{"compound": "V4GaGe", "space_group": "P4/mmm", "system": "(110) surface, 8.9 Å film", "method": "PBEsol", "net spin moment [μ_B/atom]": 0.3}